First-principles data

| crystal | symmetry | functional | d ln μ/d ln V of the magnetic moment μ | incompressibility K [GPa] |
|---|---|---|---|---|
| cubic CoPtZn2 | Fm-3m, #225 | r2SCAN meta-GGA | 0.98 | 160 |